SrInRhO4 (P63mc, no. 186) by r2SCAN meta-GGA → formation energy -1.61 eV per atom